Calculated properties

formula  symmetry  case  method  density of states within about 0.2 eV of the Fermi energy [states/eV per atom]
trigonal Mg3Y2Au4  P-3m1, trigonal  (10-10)-oriented surface, 4.1 Å thick film  GGA-PBEsol  0.606
tetragonal YTi2Ir2  I4/mmm, tetragonal  -  r2SCAN+SOC  0.888
monoclinic IrCu  C2/m, monoclinic  (100)-oriented surface, 4.3 Å thick film  LDA  1.585
monoclinic Hf2ZrTaS8  C2/m, monoclinic  free-standing 2D crystal, 2L  rev-vdW-DF2  0.383